Simulation summary

Compound  Symmetry  Case  Theory  Remark  Result
monoclinic Sr2Ag2In(010) surface  C2/c, No. 15  film 9.1 angstroms in thickness  r²SCAN  doubtful: it includes the strain energy of another functional's geometry  surface energy 0.75 J/m²
K2CuO2  -  film with its surfaces parallel to the (110) planes, thickness t ≈ 11 Å (ordered-cell indices), Hg substitution at the outermost Cu sites  GGA-PBEsol  -  work function 3.79 eV
orthorhombic Cs2LiSb(010) surface  Cmcm, No. 63  film 13.1 angstroms in thickness  r²SCAN  -  ionization potential 2.46 eV
monoclinic Y2ZnO4  C2/m, No. 12  point defect Ga_Zn, substitution level 1/4  DD-RSH-CAM  -  computed widest gap near the Fermi level 2.713 eV; computed gap between filled and empty levels 2.139 eV; net spin moment of the cell 1 μB; largest spin moment on one atom 0.076 μB